Simulation summary

Q: What does r2SCAN+rVV10 give for antipolar o-HfO$_2$ (Pbca) with 6.25% Ho cation substitution compensated by 1.56% vacancies on the O sublattice (fully relaxed Hf$_{30}$Ho$_2$O$_{63}$ supercell, one special quasi-random structure)?
A: The effective coordination number of Ho is 6.9, the mean bond length around Ho is 2.283 Å, the effective coordination number of Hf is 6.7, the mean bond length around Hf is 2.127 Å, the effective coordination number of O is 3.4 and the mean bond length around O is 2.132 Å.